compound, space group, case, functional, result
wurtzite GaAs, P63mc, -2.25% uniaxial strain along [11-20], PET-MAD-S 1.6 (machine-learned potential), "energy relative to the unstrained cell 4.013 meV/atom; uniaxial stress, positive in tension -2.542 GPa"
gallium aluminum arsenide (GaAl2As3), "P3m1, trigonal", "(0001) biaxial strain, ε = +1.5%", GFN1-xTB (tight binding), volume 23 Å³ per atom